Formula & Symmetry & Case & Method & Result \\
\hline
trigonal HfSSe & No. 164 & - & PET-OMat-S+D3(BJ) (machine-learned potential) & shear modulus (VRH average) 28.57 GPa; E_Hill 69.59 GPa; C11 125.7 GPa; C12 26.38 GPa; C13 12.49 GPa; C33 52.52 GPa \\
pre-perovskite PbTiO3 & I4/m & -0.75% biaxial strain in the (001) plane & DFT (PBE) & harmonic average of the effective mass of holes over crystal directions 1.228 m_e; E_strained − E_unstrained 0.618 meV/atom; direction-averaged in-plane stress σip (positive for tension) -0.592 GPa \\
tetragonal FeAlLa2O6 & No. 123 & - & PET-OMat-S (machine-learned potential) & C44 115.0 GPa; Poisson's ratio (Hill) 0.168; speed of sound (longitudinal, polycrystalline) 6.384 km s⁻¹; isotropic aggregate VS 4.032 km s⁻¹; Debye temperature (elastic) 588.2 K \\
orthorhombic NbPb2ScO6 & No. 25 & uniaxial strain ∥ [010]: +1.5% & DFT (PBEsol) & V/N 13.7 A^3/atom \\